Simulation summary

At the DFT-r2SCAN level, the Ti-W-Fe compound Ti2W13Fe (R-3m) shows an average volume per atom of 15.6 A^3/atom.
According to DFT-r2SCAN, InTaO (indium tantalum oxide) (P2_1/m) has a D_calc of 9.84 g/cm3, a cohesive energy (E_coh) of 5.82 eV per atom and a DOS(EF) of 0.34 per eV per atom.
At the r2SCAN+rVV10 level, MgSn5N4 (R-3m) shows an average volume per atom of 17.5 A^3/atom.
According to r2SCAN+rVV10, keutschite (AgCu2AsS4) has a calculated E_gap of 0.42 eV.
At the r2SCAN+U level, V3BrF7 (P42/mmc) shows a maximum on-site magnetic moment of 1.84 μB, a saturation magnetic polarisation Js of 0.48 T and an energy change from FM to the most stable non-FM ordering of 5 meV per magnetic atom.
According to AFQMC on cohesion (against r2SCAN), CdZn3O4 (I-42m) has an auxiliary-field quantum Monte Carlo correction to the cohesive energy of -0.02 eV per atom.
At the DFT-r2SCAN level, La2AlCr2N5 (P21/c) shows an average volume per atom of 13.6 A^3/atom.
According to DFT-r2SCAN, TiTaMn3Co (P63mc) (no spin) has an enthalpy of formation of -0.02 eV per atom.
At the DFT-r2SCAN level, LaHfNbO5 (Cmc21) shows a calculated smallest direct gap of 1.67 eV.
According to DFT-r2SCAN, a (110)-oriented surface of MnNbN (manganese niobium nitride) (P4/nmm) has a work function of 3.65 eV.
At the DFT-r2SCAN level, a (11-1)-oriented surface of Ba(O2)3 (C2/c) (remark: may be polar) shows a γ_surf of 0.20 J/m^2.
At the r2SCAN+rVV10 level, Cu2ZnAs2 (Cmcm) shows an enthalpy of formation of 0.06 eV per atom.